{"formula": "CaMgAuAl", "sg": "C2/m", "case": "(001) surface, 22.7 Å film", "xc": "HSE06", "calculated band gap [eV]": 0.00}
{"formula": "PtFe2Ta", "sg": "I-4m2, tetragonal", "xc": "HSE06", "calculated band gap [eV]": 0.00}
{"formula": "Nb3Ti4 (101)", "sg": "I4/mmm, tetragonal", "case": "film thickness 9.7 Å", "xc": "r²SCAN", "calculated band gap [eV]": 0.00}
{"formula": "HgCdS2", "case": "slab cut parallel to the (100) plane, ~10 Å slab cut parallel to {110} of the cubic parent structure, with Se occupying the outermost S sites", "xc": "HSE06", "calculated band gap [eV]": 1.74}
{"formula": "TiNiP", "sg": "Pnma", "xc": "PBEsol", "calculated band gap [eV]": 0.00}
{"formula": "Al2CuAg2 (11-20)", "sg": "R3m, rhombohedral", "case": "film thickness 5.7 Å", "xc": "r²SCAN", "calculated band gap [eV]": 0.00}
{"formula": "tetragonal TaAgO3 (101)", "case": "film thickness 9.6 Å", "xc": "HSEsol", "calculated band gap [eV]": 3.45}
{"formula": "NbZrHf2N4 (11-20)", "sg": "P-6m2, hexagonal", "case": "film thickness 7.7 Å", "xc": "PBEsol", "calculated band gap [eV]": 0.00}
{"formula": "Ta4WRu", "sg": "P4/mmm", "case": "(110) surface, 9.0 Å film", "xc": "MS-B86bl", "calculated band gap [eV]": 0.00}
{"formula": "CdTlSbCl6", "sg": "P312, trigonal", "xc": "HSEsol", "calculated band gap [eV]": 3.73}
{"formula": "hcp Pd", "sg": "P6_3/mmc, hexagonal", "xc": "r²SCAN", "calculated band gap [eV]": 0.00, "expt.": "Pd (phase not stated): band gap = 0 eV (a metal, no gap)"}
{"formula": "Zr6IrBi2", "sg": "P-62m", "xc": "PBEsol", "calculated band gap [eV]": 0.00}
{"formula": "Mg2Zn3S4Se", "sg": "I-4m2", "case": "(100) surface, 3.9 Å film", "xc": "r2SCAN+D3(BJ)", "calculated band gap [eV]": 3.28}
{"formula": "Ag4Zr", "case": "slab cut parallel to the (001) plane, ~14 Å slab cut parallel to {110} of the cubic parent structure, with Cd occupying the outermost Ag sites", "xc": "r²SCAN", "calculated band gap [eV]": 0.00}
{"formula": "MoTi4 (010)", "sg": "P2_1/m, monoclinic", "case": "film thickness 8.7 Å", "xc": "HISS", "calculated band gap [eV]": 0.00}
{"formula": "RhTiCoSe4", "sg": "Cm, monoclinic", "xc": "PBEsol+DMFT", "calculated band gap [eV]": 0.24}
{"formula": "Al2InP3 (010)", "sg": "Cc, monoclinic", "case": "film thickness 11.9 Å", "xc": "WC", "calculated band gap [eV]": 1.27}
{"formula": "Zn4Ru (110)", "sg": "I4/m, tetragonal", "case": "film thickness 17.7 Å", "xc": "rev-vdW-DF2", "calculated band gap [eV]": 0.00}
{"formula": "Al2BaS4 (100)", "sg": "P4/nbm, tetragonal", "case": "film thickness 3.8 Å", "xc": "HISS+SOC", "calculated band gap [eV]": 4.41, "expt.": "bulk Al2BaS4 (cubic, Pa-3): band gap = 4.1 eV"}
{"formula": "Bi2Sr2O2Te3", "sg": "C2/m, monoclinic", "xc": "ωB97X", "calculated band gap [eV]": 5.60}
{"formula": "PbY2Te4 (001)", "sg": "C2/m, monoclinic", "case": "film thickness 6.8 Å", "xc": "HSE06", "calculated band gap [eV]": 0.71}
{"formula": "NiMgO3 (100)", "sg": "Pnma, orthorhombic", "case": "film thickness 7.7 Å", "xc": "r²SCAN", "remark": "doubtful: the gap is so narrow that the bands may be crossed or inverted", "calculated band gap [eV]": 0.07}
{"formula": "Cu2CoSc3", "sg": "P4/mmm, tetragonal", "xc": "r²SCAN", "calculated band gap [eV]": 0.00}
{"formula": "MgCaF4", "case": "slab cut parallel to the (001) plane, film thickness ~8 Å, plane indexed on the ordered lattice, Cl replacing the outermost F atoms", "xc": "HSE06", "calculated band gap [eV]": 6.53}
{"formula": "Zn5Au6Mg (001)", "sg": "Immm, orthorhombic", "case": "film thickness 13.1 Å", "xc": "HSE06", "calculated band gap [eV]": 0.00}
{"formula": "AlZnBaSi2", "sg": "I-4m2, tetragonal", "xc": "HSEsol", "calculated band gap [eV]": 0.00}
{"formula": "HfTe2", "sg": "R-3m, rhombohedral", "case": "atomically thin sheet, thickness 1 layer", "xc": "HSE12", "remark": "doubtful", "calculated band gap [eV]": 0.41}
{"formula": "Ruddlesden–Popper TiPrNaO4 (100)", "case": "film thickness 3.7 Å", "xc": "PBEsol", "remark": "doubtful: the gap is so narrow that the bands may be crossed or inverted", "calculated band gap [eV]": 0.08}
{"formula": "W3V4 (101)", "sg": "I4/mmm, tetragonal", "case": "film thickness 9.1 Å", "xc": "HSE06", "calculated band gap [eV]": 0.00}
{"formula": "BiSn3LiTe5", "case": "slab cut parallel to the (11-20) plane, film thickness ~9 Å, plane indexed on the ordered lattice, Ge replacing the outermost Sn atoms", "xc": "HSE06", "calculated band gap [eV]": 0.84}
{"formula": "InAgAu (001)", "sg": "P4/nmm, tetragonal", "case": "film thickness 8.7 Å", "xc": "BEEF-vdW", "calculated band gap [eV]": 0.00}
{"formula": "Sr4Al2Ge2BiAs", "sg": "Pm, monoclinic", "xc": "LAK", "calculated band gap [eV]": 0.00}